* NF3 adsorbed on the clean, buckled-dimer Ge(100)-p(2×2) surface, molecular adsorption, coverage 0.78 nm⁻²: r²SCAN+rVV10 (remark: at best metastable, as a reacted form is lower in r2SCAN+rVV10) min. d(N–Ge), adsorbate N to surface Ge 2.57 Å, maximum change in F–N bond length upon adsorption -0.010 Å